Q: What does DFT-r2SCAN give for Ga₇Zn₂Ni₉ (Cmmm, orthorhombic) (slab: large) (remark: +0.85 eV and +0.62 eV on other faces)?
A: The adsorption energy of CH3 by r2SCAN is 0.84 eV.